compound & space group & case & theory & result & measured \\
\hline
TaNbRu2 & P4/mmm & (001) biaxial strain, ε = -2.4% & PBE & cell length a 2.991 Å; length of lattice vector c 7.057 Å; ρ_calc 12.52 g/cm^3; average nearest-neighbor distance 2.716 Å; shortest Nb–neighbor distance in the first coordination shell 2.835 Å; largest Nb–ligand distance in the first coordination shell 2.991 Å & - \\
LiAlSn2As4 & I-4 & pressure: 3 GPa & PBE & cell length a 5.808 Å; length of lattice vector c 11.80 Å; ρ_calc 4.765 g/cm^3; average nearest-neighbor distance 2.475 Å & - \\
Sr2HgB2O6 & R-3m & - & r2SCAN & cell length a 5.266 Å; length of lattice vector c 18.07 Å; ρ_calc 5.663 g/cm^3; average nearest-neighbor distance 1.709 Å; shortest B–neighbor distance in the first coordination shell 1.383 Å; largest B–ligand distance in the first coordination shell 1.383 Å & - \\
Co3Au3Sn2 & R3m & at 6 GPa & LDA & cell length a 4.061 Å; length of lattice vector c 26.18 Å; ρ_calc 13.39 g/cm^3; average nearest-neighbor distance 2.524 Å; shortest Sn–neighbor distance in the first coordination shell 2.506 Å; largest Sn–ligand distance in the first coordination shell 2.958 Å & - \\
Gd2CuHgAl6 & P4mm & - & PBE+U & cell length a 4.205 Å; length of lattice vector c 11.18 Å & - \\
LaZnSn & Ima2 & +0.8% uniaxial strain along [010] & PBEsol & cell length a 4.703 Å; cell length b 8.090 Å; length of lattice vector c 7.910 Å; ρ_calc 7.129 g/cm^3; average nearest-neighbor distance 2.819 Å; shortest Zn–neighbor distance in the first coordination shell 2.555 Å & - \\
TiReTe4 & P-6m2 & pressure: 1.5 GPa & rev-vdW-DF2 & cell length a 3.650 Å; length of lattice vector c 13.18 Å; ρ_calc 8.127 g/cm^3; average nearest-neighbor distance 2.733 Å; average distance from the Te site to its 3 nearest neighbors 2.733 Å & - \\
Pt3Ni4Ge3Si & P3m1 & (0001) biaxial strain, ε = +0.8% & r2SCAN & cell length a 3.930 Å; length of lattice vector c 11.71 Å; ρ_calc 11.30 g/cm^3; average nearest-neighbor distance 2.417 Å; shortest Ni–neighbor distance in the first coordination shell 2.292 Å; largest Ni–ligand distance in the first coordination shell 2.844 Å & - \\
KMnSiO4 & P1 & - & PBE+U & cell length a 5.119 Å; cell length b 5.333 Å; length of lattice vector c 8.739 Å & - \\
Ge2SeTe & - & ultrathin sheet & rev-vdW-DF2 & cell length a 4.089 Å; cell length b 4.287 Å; average nearest-neighbor distance 2.653 Å; distance between the outermost atomic planes 8.766 Å & - \\
In2Al4N5P & P3m1 & (0001) biaxial strain, ε = +1% & PBEsol & cell length a 3.386 Å; length of lattice vector c 16.48 Å; ρ_calc 4.452 g/cm^3; average nearest-neighbor distance 1.960 Å; shortest Al–neighbor distance in the first coordination shell 1.869 Å; largest Al–ligand distance in the first coordination shell 2.024 Å & - \\
Ti3NbCo8 & R3m & +3% biaxial strain in the (11-20) plane & PBEsol & cell length a 4.739 Å; length of lattice vector c 23.50 Å; ρ_calc 7.921 g/cm^3; largest Nb–ligand distance in the first coordination shell 2.964 Å; strain component in the direction normal to (11-20) -2.049 % & - \\
gallium telluride & - & ultrathin sheet & PBEsol & cell length a 4.051 Å; average nearest-neighbor distance 2.551 Å; distance between the outermost atomic planes 4.990 Å; shortest Te–neighbor distance in the first coordination shell 2.664 Å; largest Te–ligand distance in the first coordination shell 2.664 Å & - \\
Ta3W3N4 & P4mm & [001] axis strained uniaxially by +0.75% & r2SCAN & cell length a 3.025 Å; length of lattice vector c 12.83 Å; ρ_calc 16.27 g/cm^3; average nearest-neighbor distance 2.188 Å; shortest W–neighbor distance in the first coordination shell 2.174 Å; largest W–ligand distance in the first coordination shell 2.301 Å & - \\
Hf2ZrTiO8 & Pmm2 & - & r2SCAN & cell length a 3.526 Å; cell length b 7.074 Å; length of lattice vector c 5.205 Å; ρ_calc 7.983 g/cm^3; average nearest-neighbor distance 1.991 Å; shortest Ti–neighbor distance in the first coordination shell 1.921 Å & - \\
hcp Re & P63/mmc & +1.5% biaxial strain in the (0001) plane & PBEsol & cell length a 2.792 Å; length of lattice vector c 4.393 Å; ρ_calc 20.85 g/cm^3; average nearest-neighbor distance 2.725 Å; shortest Re–neighbor distance in the first coordination shell 2.725 Å; largest Re–ligand distance in the first coordination shell 2.792 Å & unstrained Re (P63/mmc): a = 2.76, c = 4.458 Å (293 K); unstrained Re (hcp, P63/mmc): density = 21.02 g/cm³ (293 K) \\